Computed values

formula	case	theory	remark	result
a free-standing (0001) film of 6 cation layers cut from wurtzite (P63mc) AlN	2×2 cell, with 1 × (Cl⁻ added on the positive face and H⁺ added on the negative face) per 33 Å² cell, faces named by its polarization as cut	r2SCAN+rVV10	not checked against measurements; the film left that phase as it relaxed, and what it became depends on the search	mean cation–anion bond length in cation layer 1 (numbered from the positively polarized face) 1.880 Å; mean cation–anion bond length in cation layer 2 (numbered from the positively polarized face) 1.874 Å; mean cation–anion bond length in cation layer 3 (numbered from the positively polarized face) 1.878 Å; mean cation–anion bond length in cation layer 4 (numbered from the positively polarized face) 1.877 Å; mean cation–anion bond length in cation layer 5 (numbered from the positively polarized face) 1.875 Å; mean cation–anion bond length in cation layer 6 (numbered from the positively polarized face) 1.855 Å
slab model of the antipolar orthorhombic Pbca HfO₂ (211) surface (free-standing, 5 cation layers)	indexed on a 10.0 × 5.2 × 5.0 Å cell, with 4 × (O replaced by 2 F) on each face per 89 Å² cell	r2SCAN+rVV10	not checked against measurements	average bond distance in metal layer 1 counting inward from the surface (mean of top and bottom) 2.113 Å; average bond distance in metal layer 2 counting inward from the surface (mean of top and bottom) 2.134 Å; average bond distance in metal layer 3 counting inward from the surface (mean of top and bottom) 2.133 Å
slab model of the antipolar orthorhombic Pbca ZrO₂ (001) surface (free-standing, 6 cation layers)	indexed on a 10.1 × 5.3 × 5.1 Å cell, with 2 × (O replaced by 2 F) on each face per 53 Å² cell	r2SCAN+rVV10	not checked against measurements	average bond distance in metal layer 1 counting inward from the surface (mean of top and bottom) 2.071 Å; average bond distance in metal layer 2 counting inward from the surface (mean of top and bottom) 2.151 Å; average bond distance in metal layer 3 counting inward from the surface (mean of top and bottom) 2.150 Å